First-principles data

monoclinic HfO2 (P21/c), Ru incorporated on the Hf sublattice (RuHf), net spin moment: 0 μB for charge -2, 1 μB for charge -3 by DD-r2SCAN (remark: a lower electronic state was found; one charge is never the lowest (negative U); the host also self-traps holes; such values missed their lab check) => vertical emission energy for recombination of a valence band hole with the defect in charge state -3 2.97 eV